Sc2Ta5VRu8 (#139) by HSE (remark: doubtful: it includes the strain energy of another functional's geometry) -> formation energy per atom -0.70 eV/atom
TiRh3In2 (Cmmm) by r²SCAN -> formation energy per atom -0.67 eV/atom
LaLuW3O12 (#9) by GGA-PBEsol -> formation energy per atom -2.67 eV/atom
TaMo2BC (Pmc21) by r²SCAN -> formation energy per atom -0.11 eV/atom
Ca2LaInSe4 (#10) by MACE-MPA-0+D3(BJ) (machine-learned potential) -> formation energy per atom -1.68 eV/atom
BaAuGe2 (#63) by r²SCAN -> formation energy per atom -0.57 eV/atom
Ta2NiSi2 (#12) by HSE (remark: doubtful: it includes the strain energy of another functional's geometry) -> formation energy per atom -0.72 eV/atom
RhNi3 (#194) by SevenNet-l3i5 (machine-learned potential) -> formation energy per atom 0.03 eV/atom
Ti8SnGeN4O2 (#44) by MACE-MPA-0 (machine-learned potential) -> formation energy per atom -1.70 eV/atom
AgInTe2 (#4) by MACE-MPA-0 (machine-learned potential) -> formation energy per atom -0.29 eV/atom [experiment: AgInTe2 (I-42d): formation enthalpy = -123 kJ/mol]
CoPt3Ni3 (Imm2) by r²SCAN -> formation energy per atom -0.08 eV/atom
CoPt3Cu5 (#42) by r²SCAN -> formation energy per atom -0.10 eV/atom
ZnN6 (#5) by PET-OMat-S (machine-learned potential) -> formation energy per atom 0.29 eV/atom [experiment: ZnN6 (phase not stated): formation enthalpy = 52 kcal/mol (298.15 K)]
Ta3WRu2 (#123) by r2SCAN+SOC (remark: doubtful: it includes the strain energy of another functional's geometry) -> formation energy per atom -0.34 eV/atom
InAl5P2BiAs3 (P1) by r²SCAN (remark: doubtful: it includes the strain energy of another functional's geometry) -> formation energy per atom -0.47 eV/atom
LiGaMn2O6 (#146) by GGA-PBEsol -> formation energy per atom -1.83 eV/atom